DFT results

Ta atom inserted into amorphous Ta2N, largest-void insertion with ionic relaxation, mean of the per-site values
functional: r2SCAN meta-GGA
remark: not checked against measurements; a learned potential made the glass; the glass settled further at some sites
solution energy (against bulk Ta): 0.11 eV

CoSi2 in Fm-3m, Au on Si's site, rich limits set by the pure elements or spontaneous vacancies, ignoring other compounds
functional: optB86b-vdW on r2SCAN geometries
remark: not checked against measurements
solution energy (Co-rich, Au from bulk Au): 1.43 eV
solution energy (Si-rich, Au from bulk Au): 2.10 eV

cubic Ag in #225, F at an interstitial site (F_i), energetically preferred site, F with 6 neighboring Ag, referenced to F2 gas
functional: r2SCAN+rVV10 on rescaled r2SCAN geometries
remark: not checked against measurements
solution energy (without zero-point energy): -1.26 eV
solution energy (with zero-point energy from r2SCAN): -1.24 eV

densified amorphous SiO2 network, one Ne atom, lowest-energy site in one cell, centered 2.77 Å from the nearest atom of the pristine glass, shortest contact Ne–O 2.79 Å
functional: rev-vdW-DF2 on r2SCAN+rVV10 geometries
remark: not checked against measurements; the glass is a bond-switching model
solution energy (from the free gas, negative if bound): -0.04 eV

Mg atom inserted into amorphous Si2N2O, q = 0, average of the lowest-energy sites of the cells
functional: HSE06 on r2SCAN geometries
remark: not checked against measurements; a learned potential made the glass; the guest binds to a flaw of the glass in some cells; the glass settled further in some cells
solution energy (against a free Mg atom): -2.30 eV

non-crystalline silicon oxycarbide containing 9 atom % C but no H (simulation cell Si42C10O64), one N2 molecule, lowest-energy site in one cell, centered 3.45 Å from the nearest atom of the pristine glass, shortest contact N–O 3.27 Å
functional: r2SCAN on r2SCAN+rVV10 geometries
remark: not checked against measurements; the glass is a bond-switching model; for the intact gas, which may also react with the glass
solution energy (from the free gas, negative if bound): -0.09 eV

VN in P-6m2, interstitial Ru
functional: optB86b-vdW on r2SCAN geometries
remark: not checked against measurements; it pushes an atom of V off its site
solution energy (against bulk Ru): 11.91 eV

cubic Ta in #229, C–vacancy complex, C coordinated by 6 Ta, vacancy formation energy included, C from CH4 releasing H2
functional: PBEsol on rescaled r2SCAN geometries
remark: not checked against measurements
solution energy (without zero-point energy): 3.11 eV
solution energy (with zero-point energy from r2SCAN): 2.58 eV

extra zinc atom in organosilicate glass (SiCOH) with one methyl group per three Si, +1 charge state, Fermi level at the middle of the gap, averaged over supercells using the most stable site in each
functional: DD-PBE0 on r2SCAN geometries
remark: not checked against measurements; the glass is a bond-switching model
solution energy (against a free Zn atom): 0.47 eV

Al2O3 with an amorphous structure, one H2 molecule, lowest-energy site in one cell, centered 2.5 Å from the nearest atom of the pristine glass, shortest contact H–O 2.28 Å
functional: PBE0-D3(BJ) on r2SCAN+rVV10 geometries
remark: not checked against measurements; a learned potential made the glass
solution energy (from the free gas, negative if bound): 0.12 eV

hexagonal TaN in #187, Ta-site W (W_Ta), Δμ_i ≤ 0 and vacancy E_f ≥ 0 as the only bounds on the rich limits, no limits from other compounds
functional: PBEsol on r2SCAN geometries
remark: not checked against measurements
solution energy (Ta-rich, W from bulk W): 1.56 eV
solution energy (N-rich, W from bulk W): -1.11 eV

cubic TiRu in #221, Ru-site Al (Al_Ru)
functional: r2SCAN meta-GGA
remark: not checked against measurements
solution energy (against bulk Al and bulk Ru): 1.05 eV